DFT results

r2SCAN-D4//ωB97X-D3(BJ) predicts that gaseous CuMe2 (name: dimethylcopper) (remark: not checked against measurements; the double hybrid and the other functionals disagree) has a vertical electron affinity of 1.07 eV, an electron affinity E(optimized neutral) − E(optimized anion) of 2.02 eV and a vertical detachment energy of the anion of 2.50 eV.
ωB97M-V//ωB97X-D3(BJ) gives gaseous MnCl(CO)2 (name: dicarbonylchloromanganese) (remark: not checked against measurements; spin-contaminated) a vertical electron affinity of 1.17 eV.
B2GP-PLYP-D3(BJ)//ωB97X-D3(BJ) predicts that gaseous MoCp(NH2) (name: amido(cyclopentadienyl)molybdenum) (remark: not checked against measurements; spin-contaminated; an electronic state is unsure) has a vertical electron affinity of 0.01 eV, an electron affinity E(optimized neutral) − E(optimized anion) of 0.12 eV and a vertical detachment energy of the anion of 0.12 eV.
CCSD(T)//ωB97X-D3(BJ) gives gaseous FeCp (name: (cyclopentadienyl)iron) (remark: not checked against measurements; a ground state's spin is unsure) a vertical electron affinity of 0.66 eV and an electron affinity E(optimized neutral) − E(optimized anion) of 0.77 eV.
CCSD(T)//ωB97X-D3(BJ) predicts that gaseous SiFI (name: fluoroiodosilylene) (remark: not checked against measurements) has a vertical electron affinity of 0.89 eV, an electron affinity E(optimized neutral) − E(optimized anion) of 1.15 eV and a vertical detachment energy of the anion of 1.31 eV.
ωB97M-V//ωB97X-D3(BJ) predicts that gaseous ZrCl3I (name: trichloroiodozirconium) (remark: not checked against measurements; probably a little low, as the bonds to iodine come out too short) has a vertical electron affinity of 1.37 eV and a vertical detachment energy of the anion of 2.31 eV.
r2SCAN-D4//ωB97X-D3(BJ) predicts that gaseous TiOI2 (name: diiodooxotitanium) (remark: not checked against measurements; probably a little low, as the bonds to iodine come out too short) has a vertical electron affinity of 2.38 eV and a vertical detachment energy of the anion of 2.79 eV.
B2GP-PLYP-D3(BJ)//ωB97X-D3(BJ) gives gaseous OsH2 (name: osmium dihydride) (remark: not checked against measurements; spin-contaminated) a vertical electron affinity of 0.59 eV.